Computed values

Crystal; System; Functional; Remark; XPS chemical shift of Se 3d5/2 vs. Se bonded to 2 H in H2Se(g) [eV]
bare Ge(100), with buckled dimers (p(2×2)); "Se atom (in HSe; bonded to H, and to Ge of the surface) of reacted H2Se (split into HSe (on Ge) and H (on Ge)), coverage 0.78 per nm²"; PBEsol ΔSCF on r2SCAN+rVV10 geometries; "not checked against measurements; other products may be lower"; -3.42